First-principles data

r2SCAN, with independent particles gives Tb2NiSi3 (P6/mmm) a film extinction coefficient at 365 nm of 2.32 and a 365 nm refractive index (RI) of the film of 2.84.
r2SCAN, with independent particles gives tetragonal TiTaSe (P4/nmm) a film extinction coefficient at 365 nm of 2.21 and a 365 nm refractive index (RI) of the film of 2.79.